With r2SCAN+rVV10, we obtain for the reaction HfCl4 → HfCl3* + Cl* on amorphous HfO2 with 6.7 OH per nm² (1.19 nm² cell) (remark: one patch of a glass that a learned potential made) a Hf-O distance at the transition state (a bond that the reaction forms) of 2.09 Å, a Cl-Hf distance at the transition state (a bond that the reaction forms) of 2.53 Å, a Hf-Cl distance at the transition state (a bond that the reaction breaks) of 3.06 Å and a lower bound on the transition state's imaginary frequency of 54 cm-1.

With r2SCAN+rVV10, we obtain for the reaction HfCpCl3 → Hf(C5H5)Cl2* + Cl* (HfCpCl3 = trichloro(cyclopentadienyl)hafnium) on amorphous WO3 with 4.1 OH per nm² (a model of tungsten's native oxide) (1.46 nm² cell) (remark: one patch of a glass that a learned potential made) a Hf-O distance at the transition state (a bond that the reaction forms) of 1.95 Å, a Cl-W distance at the transition state (a bond that the reaction forms) of 2.54 Å, a Hf-Cl distance at the transition state (a bond that the reaction breaks) of 3.37 Å and a lower bound on the transition state's imaginary frequency of 14 cm-1.

Calculations on the reaction HfCl4 → HfCl3* + Cl* (dissociative adsorption) on bare α-quartz SiO2(0001), closed by siloxane bridges (slab model with a 1.44 nm² lateral cell) with r2SCAN+rVV10 (remark: the saddle may be that of another motion) yield a Hf-O distance at the transition state (a bond that the reaction forms) of 1.90 Å, a Cl-Si distance at the transition state (a bond that the reaction forms) of 2.02 Å, a Hf-Cl distance at the transition state (a bond that the reaction breaks) of 3.65 Å, a O-Si distance at the transition state (a bond that the reaction breaks) of 3.80 Å and a lower bound on the transition state's imaginary frequency of 37 cm-1.

Calculations on the reaction HfCp(OMe)3 → Hf(C5H5)(OMe)2* + OMe* (HfCp(OMe)3 = (cyclopentadienyl)trimethoxohafnium) on a-TiO₂ (4.1 OH/nm²) (1.46 nm² of surface per supercell) with r2SCAN+rVV10 (remark: one patch of a glass that a learned potential made; the saddle may be that of another motion) yield a Hf-O distance at the transition state (a bond that the reaction forms) of 2.13 Å, a O-Ti distance at the transition state (a bond that the reaction forms) of 1.85 Å, a Hf-O distance at the transition state (a bond that the reaction breaks) of 3.04 Å and a lower bound on the transition state's imaginary frequency of 35 cm-1.